Calculated properties

crystal  space group  method  shear modulus [GPa]  Young's modulus [GPa]
MnAuBi4  P21/c  r2SCAN  19  51
La8PtUTa6O32  P1  r2SCAN  63  164
TlHo₂(AsO₄)₃  C2/c, #15  r2SCAN+rVV10  70  183
La3MgAlO7  P63  r2SCAN+U  58  149
Zn₂Sn₃Ta₂O₁₃ (zinc tin tantalum oxide)  P2₁/c, #14  r2SCAN  71  186
NaZn6Mo16TcO56  P1  r2SCAN  13  30
W₄As (tungsten arsenide)  P4/nmm, #129  r2SCAN  49  127
GdCu18In9Ga8O36  P3m1  r2SCAN  47  127